HSE06 on r2SCAN geometries predicts that an O atom (bonded to 1 Ga and 2 Zn; to 1 In, 1 Ga and 2 Zn without the defect; 3.31 Å from the defect) at interstitial H (charge -1; as a hydroxyl; nearest metals In at 2.5 Å, In at 2.5 Å, In at 2.6 Å, Zn at 2.9 Å and Ga at 3.1 Å) in amorphous InGaZnO4 (remark: such values missed their lab check; a learned potential made the glass; metals trap two of the electrons, and in HSE06 such forms are almost never as stable as charge +1; includes a lasting rearrangement of the glass) has a nuclear quadrupole coupling constant C_Q of ¹⁷O of -4.04 MHz.